Calculated properties

buckhornite (AuBiPb₂S₃Te₂), crystal structure from r2SCAN, cell edges a, c, b in order of increasing length; r²SCAN + Boltzmann transport with a constant mean free path (remark: not checked against measurements; without dispersion, so weakly bound layers or chains may lie too far apart); three-axis average of the transverse orbital MR at a field-mean free path product of 100 T nm 1.5 %; three-axis average of the transverse orbital MR at a field-mean free path product of 1000 T nm 70 %; longitudinal orbital magnetoresistance Δρ/ρ at Bℓ = 100 T nm, averaged over three axes 0.30 %; longitudinal orbital magnetoresistance Δρ/ρ at Bℓ = 1000 T nm, averaged over three axes 3.3 %
hydroxylated (1̄11) face of monoclinic-phase HfO₂ bearing 2.3 terminal and 2.3 bridging OH groups per square nanometer, C atom (bonded to 2 H, O and C) of intact adsorbed BuOH, surface coverage 0.76 nm⁻²; HSE06 ΔSCF on r²SCAN+rVV10 geometries (remark: not checked against measurements); core-level C 1s binding-energy shift (relative to C bonded to 2 H, O and C in gaseous BuOH) -0.24 eV
NMe3 adsorbed on amorphous SiO2 with 4.1 Si-CH3 per nm², coverage 0.69 × 10¹⁴ cm⁻², molecular state; r²SCAN+rVV10 (remark: not checked against measurements; one small patch, and a learned potential made the glass); electronic adsorption energy ΔE_ads, exothermic negative -0.52 eV
the reaction Mo(acac)* + O* → Mo* + CH3C(O)2CHC(CH3)O* on Mo(110), acac: acetylacetonate; harmonic transition-state theory on RPBE//rev-vdW-DF2 (remark: only an estimate, as no saddle converged); log₁₀(k1/s⁻¹), forward step, per site with θ = 1 for each adsorbed reactant, T = 200 °C -3.4; log₁₀(k1/s⁻¹), forward step, per site with θ = 1 for each adsorbed reactant, T = 300 °C -0.7; log₁₀(k1/s⁻¹), forward step, per site with θ = 1 for each adsorbed reactant, T = 400 °C 1.2; log10 of the backward rate constant in site⁻¹ s⁻¹ at 300 °C and unit coverages 12.1
Hf₀.₅Zr₀.₅O₂ (Pca2₁) doped with Si at 6.25% of the cation sublattice, in-plane cell vectors of the polar phase's (001) plane scaled by -1% biaxial strain, own orientation of lowest energy, one special quasi-random Hf₁₅Zr₁₅Si₂O₆₄ cell; LDA (remark: not checked against measurements; the monoclinic phase is strongly distorted); energy relative to the monoclinic film 21.2 meV per formula unit
gas-phase reaction GeCl2(OH)2 → GeCl(OH)2 + Cl; a collision-limit estimate on ωB97M(2)//PBE0-D3(BJ) (remark: not checked against measurements); upper bound on log10(k∞/s⁻¹) at 200 °C -26.3; upper bound on log10(k∞/s⁻¹) at 300 °C -18.7; upper bound on log10(k∞/s⁻¹) at 400 °C -13.5
the aqueous cleavage of the Si-N bond of Si(NHSiH3)3-NH2 (a cluster model of silicon nitride) by water (helped by F⁻), 3 further explicit waters, etchant at 1 mol/L, associative path; r²SCAN-D4/SMD//B3LYP-D4 (remark: this method missed its lab check); ΔG of the reactant complex vs. separated reactants (25 °C) 17.1 kJ mol⁻¹; ΔG_TS1 relative to the sum of the isolated reactants (Si–O bond making, T = 25 °C) 91.0 kJ mol⁻¹; ΔG(separated reactants → intermediate adduct) at 25 °C 3.1 kJ mol⁻¹; G(product complex) − G(separated reactants) at 25 °C -36.9 kJ mol⁻¹
third transition state in the aqueous cleavage of the Si-Si bond of SiH2(OH)-SiH2OH (a cluster model of silicon) by OH⁻, 3 further explicit waters, etchant at 1 mol/L, associative path; at this point: H transfer; B3LYP-D4/C-PCM; interatomic distance r(Si-Si) for the bond to the departing group 4.000 angstrom; magnitude of the imaginary vibrational frequency 1010 cm-1
low-density a-InGaZnO₄ model with ρ = 5.24 g·cm⁻³, O atom (bonded to 1 In and 2 Ga; 2.89 Å from the defect) at an O vacancy holding two H (charge 0; as two H on metals; the missing O was bonded to 1 In, 1 Ga and 1 Zn; nearest metals Ga at 1.7 Å, Zn at 1.8 Å, In at 2.7 Å, Zn at 2.8 Å and In at 3.5 Å); LAK on r²SCAN geometries (remark: such values missed their lab check; a learned potential made the glass); ¹⁷O quadrupolar coupling constant C_Q 4.81 MHz
amorphous Ga-Zn oxide (Ga:Zn = 1:1), Zn atom (neighbours O at 1.89, 1.97 and 2.02 Å; nearest metal Ga at 2.78 Å; 1.72 Å from the defect) at an O vacancy (charge +1; the missing O was bonded to 1 Ga and 2 Zn; nearest metals Zn at 1.7 Å, Ga at 1.9 Å, Zn at 2.1 Å, Ga at 3.1 Å and Ga at 3.4 Å); HSE06 on r²SCAN geometries (remark: not checked against measurements; a learned potential made the glass; the isotropic part lacks core polarization; this form is never the stable one in HSE06); A_iso(⁶⁷Zn) 152 MHz; ⁶⁷Zn hyperfine principal value (smallest in magnitude) 139 MHz; ⁶⁷Zn HFC tensor principal value of intermediate magnitude 143 MHz; ⁶⁷Zn hyperfine principal value (largest in magnitude) 174 MHz
loss of the CH₃NC(CH₃)NCH₂ ligand from Co(CH₃NC(CH₃)NCH₂)* to the Co(0001) surface, leaving Co*; rev-vdW-DF2 (remark: this method puts whole depositions too far uphill); ΔE_rxn (species adsorbed separately) 0.27 eV
ZB gallium(III) arsenide, chlorine substituting for arsenic (Cl_As), charge +1, spin 1/2, about C3v symmetry, nucleus: Ga with 4 As at 2.45 Å, 4.0 Å from the atom with the most spin, mean of 3 alike; DD-PBE0 on HSE06 geometries (remark: this charge is never the stable one; the isotropic part lacks core polarization); gallium-69 contact hyperfine constant 164 MHz; b(⁶⁹Ga) (axial hf term, A∥ = a + 2b) 4.85 MHz
non-crystalline In–Ga–Zn oxide with [In]:[Ga]:[Zn] = 2:1:2, O atom (bonded to 1 In, 1 Ga and 2 Zn at 1.84 to 2.27 Å), pristine structure from quench run 1; r²SCAN with semicore states (remark: such values missed their lab check; a learned potential made the glass); ¹⁷O quadrupolar coupling constant C_Q -3.97 MHz
gaseous GeCl2(OiPr)⁺, singlet, cation of: dichloro(isopropoxo)germanium; ωB97X-D3(BJ) (remark: the ion is at best metastable); Hirshfeld charge on Ge 0.73 e; lowest Hirshfeld partial charge on any Cl atom 0.07 e; most positive chlorine Hirshfeld atomic charge 0.08 e; OiPr Hirshfeld charge 0.12 e
[Zr(OH)₅(H₂O)]⁻ dissolved in water, geometry: distorted octahedral, multiplicity: 1; B3LYP-D4/C-PCM with no outer waters; highest ν_harm 3845 cm-1
amorphous In-Ga-Zn oxide (In:Ga:Zn = 1:3:2), O atom (bonded to 2 In and 1 Zn at 1.99 to 2.09 Å), defect-free, quenched sample 2; r²SCAN with semicore states (remark: such values missed their lab check; a learned potential made the glass); ¹⁷O quadrupolar coupling constant C_Q 6.06 MHz